Calculations on As1 Co2 I1 (11-20) (P-6m2) (10.8 Å thick film) with GGA-PBE yield a density of states within about 0.2 eV of the Fermi level of 1.017 states/eV per atom.